Computed values

Compound & Symmetry & System & Theory & Computed smallest valence-to-conduction band gap at the same k-point [eV] \\
\hline
monoclinic Sr4P2ClBr & P2/m & - & DFT (PBEsol) & 1.347 \\
B2CSe & I-42d & on the lattice of B2CS & r2SCAN meta-GGA & 0.986 \\